Task: estimate the r2SCANh result for Cu5 Na2 O14 Si4 (P-1, #2).
Answer: band gap calculated with the r2SCANh hybrid functional 3.18 eV and minimum direct gap minus fundamental gap from r2SCANh 0.03 eV

Task: estimate the r2SCANh result for AlVO3 (R-3).
Answer: band gap calculated with the r2SCANh hybrid functional 2.11 eV and minimum direct gap minus fundamental gap from r2SCANh 0.07 eV

Q: What does r2SCANh give for Cs1 I3 V1 (P6<sub>3</sub>/mmc, #194)?
A: The band gap calculated with the r2SCANh hybrid functional is 3.36 eV and the minimum direct gap minus fundamental gap from r2SCANh is 0.02 eV.

Q: What does r2SCANh give for Ni2SiO4 (Fd-3m)?
A: The band gap calculated with the r2SCANh hybrid functional is 4.30 eV and the minimum direct gap minus fundamental gap from r2SCANh is 0.03 eV.

Task: estimate the r2SCANh result for orthoferrite SmFeO<sub>3</sub> (remark: 4f levels left out).
Answer: band gap calculated with the r2SCANh hybrid functional 3.06 eV and minimum direct gap minus fundamental gap from r2SCANh 0.00 eV
Measurements on it find an optical gap of 2.06 eV.

Q: What does r2SCANh give for Cu2NiSiO5 (C2/m)?
A: The band gap calculated with the r2SCANh hybrid functional is 2.67 eV and the minimum direct gap minus fundamental gap from r2SCANh is 0.03 eV.

Q: What does r2SCANh give for hexagonal FeInO<sub>3</sub>?
A: The band gap calculated with the r2SCANh hybrid functional is 2.57 eV and the minimum direct gap minus fundamental gap from r2SCANh is 0.03 eV.

Q: What does r2SCANh give for Li1 Ni1 O4 Sb1 (P4<sub>1</sub>22, #91)?
A: The band gap calculated with the r2SCANh hybrid functional is 3.37 eV and the minimum direct gap minus fundamental gap from r2SCANh is 0.00 eV.